Computed values

According to DFT-PBE, orthorhombic Pb2ZrTiO6 in Pmm2, #25 (applied [001]–[100] shear of +3%) has a mean distance to the nearest neighbour of 2.026 Å, a shortest distance from Zr to its first shell of neighbours of 1.962 Å and a longest distance from Zr to its first shell of neighbours of 2.126 Å.